DFT results

At the ωB97M-V/C-PCM//B3LYP-D4 level, Si-Br bond scission by HF in the halogen-etched Si model cluster Si(SiH3)3-Br in water (6 further explicit waters, etchant at 1 mol/L, associative path) (remark: this method missed its lab check) shows a Gibbs energy of the intermediate relative to the separated reactants (adduct, 25 °C) of -1.2 kJ/mol and a Gibbs energy of the product complex relative to the separated reactants (25 °C) of -17.4 kJ/mol.